Simulation summary

KHSiO₃ (Cmce) | DFT (r2SCAN) | hole eff. mass (b direction) 3.3 m_0 | mh* (∥ a) 12 m_0
intermetallic Zr₂VRh₅ (Pbam) | DFT (r2SCAN) | net spin moment 0.06 μ_B/atom
intermetallic MgInAl₂ (P4mm) | DFT (r2SCAN) | 450 nm reflectance 91 % | 550 nm reflectance 90 % | 633 nm reflectance 90 % | 650 nm reflectance 89 %
Sn₅SbTe₄ (I4/mmm) | r2SCAN+rVV10 | shear modulus 26.0 GPa | E 66.1 GPa | Poisson coefficient 0.27 | ρ_calc 6.59 g/cm³ | bulk modulus B 47.9 GPa | universal anisotropy index (5G_V/GR + KV/KR − 6) 2.9
titanium rhodium arsenide Ti₃Rh₄As₄ (Pm) | DFT (r2SCAN) | volume per atom 16.1 Å³/atom
thallium barium vanadium fluoride TlBaVF₆ (P3m1) | r2SCAN+U shifted to the HSE06 gap | optical absorption edge at 1 μm⁻¹ (direct transitions only) 5.50 eV | calculated excess of the optical onset over the energy gap 1.88 eV | optical absorption edge at 10 μm⁻¹ (direct transitions only) 7.37 eV | α_direct at λ = 589 nm 0.00 per μm | ideal PCE at 0.5 μm absorber thickness (direct transitions only) 0.1 %
RbU(SO4)2 (P63/mmc) | r2SCAN+U | U-projected spin moment magnitude from a calculation with spin-orbit coupling 2.51 μ_B | total spin magnetic moment with spin-orbit coupling 2.90 μB per formula unit
intermetallic LaY₅Mg₆ (Cmmm) | DFT (r2SCAN) | DOS at EF 1.11 per eV per atom
CaPu₂B₁₀O₁₉ (C2) | r2SCAN shifted to the HSE06 gap | long-wavelength index of refraction 1.67 | high-frequency dielectric constant ε∞ 2.80 | refractive index at a wavelength of 589 nm 1.69 | birefringence Δn at long wavelengths 0.044 | birefringence at a wavelength of 589 nm 0.046 | νd 76
BaCaZrSnO₆ (F-43m) | DFT (r2SCAN) | energy separation between the two highest valence bands 0.00 eV
intermetallic CoNi₂Pt₆ (Fmmm) | DFT (r2SCAN) | magnitude of CQ(Ni) 13.9 MHz | frequency of the uppermost Ni NQR line 6.95 MHz
zinc manganese bromide Zn₂MnBr₆ (Ibam) | r2SCAN+U+rVV10 | mean Mn spin moment together with the spin it induces in its surroundings 5 μ_B